DFT results

Formula & Space group & Case & Method & Remark & Highest phonon wavenumber at q = 0 (without LO–TO splitting) [cm⁻¹] \\
\hline
NbTaAs₂ & #44 & (001) in-plane biaxial strain of -2.4% & PBEsol & without LO-TO splitting & 291 \\
LaGa2 & P6/mmm & -3.6% biaxial strain in the (11-20) plane, other dimensions held & PET-MAD-S 1.6 (machine-learned potential) & without LO-TO splitting & 251 \\
AlCo₃Nb₂ & #65 & - & MACE-MPA-0 (machine-learned potential) & without LO-TO splitting & 374 \\
neptunium triiodide & #176 & - & PBEsol & not the ground state; without LO-TO splitting & 116 \\
C22H12N2O2S & P-1 & at 4 GPa & rVV10 & without LO-TO splitting & 3221 \\
ZnMg₃Cu₄Pd & #42 & - & PET-MAD-S 1.6 (machine-learned potential) & without LO-TO splitting & 363 \\
PdRaCl₆ & #166 & - & PBEsol & without LO-TO splitting & 319 \\
NiHfSi₃ & #65 & - & PET-OMat-S (machine-learned potential) & without LO-TO splitting & 517 \\
As₄N₆O & #58 & - & r2SCAN+D4 & without LO-TO splitting & 1084 \\
LaGaPBi & #20 & - & PET-MAD-S 1.6 (machine-learned potential) & without LO-TO splitting & 244 \\
PbBi₂SnO₆ & #146 & - & MACE-MPA-0 (machine-learned potential) & without LO-TO splitting & 560 \\
C₄Cl₄S₃ & #2 & - & rVV10 & without LO-TO splitting & 1376 \\